When the (010) facet of Mg3 S2 Se1 (space group Immm) (5.3 Å thick film) is calculated with HISS, the electron affinity is 2.2 eV.